Simulation summary

r²SCAN predicts that Cu4Sc3GaO8 in P6_3/mmc has a volume of 12.3 Å³ per atom.

r²SCAN gives PtCuBe4 in F-43m a magnetic moment of 0.00 μB per atom.

r²SCAN predicts that BaNbCN in P4/nmm has a shear modulus of 38 GPa.

BEEF-vdW, on RPBE's structures predicts that the (001) BaRu2P2 surface in I4/mmm (slab: large) has an adsorption energy of H by BEEF-vdW of 0.22 eV, an adsorption energy of S by BEEF-vdW of -1.72 eV and an adsorption energy of H less that of S by BEEF-vdW of 1.94 eV.

an optimally tuned hybrid with spin-orbit coupling gives CsRaBiTeO6 in P42/mmc a calculated band gap of 2.29 eV.

HSE predicts that BaSr3Te4 in Pm-3m has a formation energy of -1.96 eV per atom.

r2SCAN+rVV10 predicts that TaRuSb in F-43m has a volume of 19.3 Å³ per atom.

band alignment (HSE06, as a correction to r2SCAN) gives the (100) calcium metatantalate surface in Pbcn (against: InP) a barrier for electrons from InP by HSE06 of 5.44 eV, a barrier for holes from InP by HSE06 of -0.77 eV and a limiting barrier from InP by HSE06 of -0.77 eV.

r²SCAN predicts that the (301) Rh5Si4 surface in P2_1/m has a surface energy of 1.92 J/m².

r²SCAN predicts that potassium tetrafluorogallate in Pnma has a density of 3.53 g/cm³ and a cohesive energy of 4.23 eV/atom.

HSE predicts that Tl2HfO3 in Cmc2_1 has a calculated least direct gap of 3.27 eV and a calculated band gap with spin-orbit coupling of 2.73 eV.

r²SCAN predicts that Cr3Si5B in C2 has a density of 5.16 g/cm³, an energy above competing phases of 149 meV/atom, a cohesive energy of 4.58 eV/atom and a states at Fermi level of 0.22 per eV per atom.